Computed values

(110)-oriented zinc-blende AlP surface (No. 216), 5.8 Å thick layer
functional: SevenNet-l3i5 (machine-learned potential)
surface energy: 0.95 J/m²

AgTlTe (Pnma), (010) surface, 9.9 Å film
functional: DFT (LDA)
remark: doubtful: it includes the strain energy of another functional's geometry
surface energy: 0.39 J/m²

(110)-oriented HfSiO4 surface (No. 216), 11.6 Å thick layer
functional: DFT-PBE
remark: doubtful: it includes the strain energy of another functional's geometry
surface energy: 1.55 J/m²

(110)-oriented Na3Bi surface (No. 225), 13.4 Å thick layer
functional: DFT-PBEsol
surface energy: 0.39 J/m²

MnCoNi2 (Pmmm), (110) surface, 5.9 Å film
functional: MEAM (force field)
remark: not the ground state
surface energy: 1.59 J/m²

(11-20)-oriented InGaAlAs3 surface (No. 156), 4.2 Å thick layer
functional: rVV10
remark: doubtful: it includes the strain energy of another functional's geometry
surface energy: 0.57 J/m²

(010)-oriented In4AlGaAs6 surface (No. 8), 18.9 Å thick layer
functional: r²SCAN+D3(BJ)-ATM
surface energy: 0.72 J/m²

(001)-oriented Mn2Fe3 surface (No. 69), 9.9 Å thick layer
functional: DFT-PBEsol
surface energy: 3.00 J/m²

MnFe6 (C2/m), (001) surface, 21.6 Å film
functional: DFT-PBEsol
remark: doubtful
surface energy: 3.76 J/m²

(11-20)-oriented YSeH surface (No. 187), 5.7 Å thick layer
functional: LAK
remark: doubtful: it includes the strain energy of another functional's geometry
surface energy: 1.15 J/m²

(0001)-oriented BaSn3 surface (No. 194), 5.4 Å thick layer
functional: DFT-PBEsol
surface energy: 0.49 J/m²

(110)-oriented HfTiGe2Si2 surface (No. 22), 8.6 Å thick layer
functional: DFT-PBEsol
surface energy: 2.08 J/m²

(110)-oriented Heusler ScAu2In surface, 7.1 Å thick layer
functional: DFT-PBEsol
surface energy: 1.11 J/m²

(101)-oriented AuTl2 surface (No. 140), 4.5 Å thick layer
functional: DFT-PBE
surface energy: 0.28 J/m²

(10-10)-oriented AlN surface, 5.4 Å thick layer
functional: RPBE
remark: doubtful: it includes the strain energy of another functional's geometry
surface energy: 1.89 J/m²

(110)-oriented NaLiCl2 surface (No. 123), 8.1 Å thick layer
functional: DFT-PBE
remark: doubtful: it includes the strain energy of another functional's geometry
surface energy: 0.09 J/m²

(0001)-oriented β-Si3N4 surface (No. 176), 4.4 Å thick layer
functional: PET-MAD-S 1.6 (machine-learned potential)
surface energy: 3.12 J/m²
experiment: Si3N4 (phase not stated): mean surface energy 1.8 J/m² (clean powder)

(001)-oriented RbF surface (No. 225), 13.7 Å thick layer
functional: DFT (LDA)
surface energy: 0.23 J/m²

(100)-oriented Al3P2As surface (No. 119), 5.9 Å thick layer
functional: DFT-PBEsol
remark: doubtful: it includes the strain energy of another functional's geometry
surface energy: 0.98 J/m²

(110)-oriented Na4H3F surface (No. 123), 9.5 Å thick layer
functional: DFT-PBE
remark: doubtful: it includes the strain energy of another functional's geometry
surface energy: 0.21 J/m²

Cu2TlTe2 (I4/mmm), (101) surface, 3.9 Å film
functional: SevenNet-0 (machine-learned potential)
surface energy: 0.18 J/m²

PtAs2 (P-3m1), (11-20) surface, 3.6 Å film
functional: DFT-PBE
surface energy: 0.34 J/m²

(010)-oriented ZrVSe4 surface (No. 7), 19.0 Å thick layer
functional: MACE-MPA-0 (machine-learned potential)
surface energy: 0.57 J/m²

(10-10)-oriented PtCu5 surface (No. 164), 9.0 Å thick layer
functional: PET-OMat-S (machine-learned potential)
surface energy: 1.59 J/m²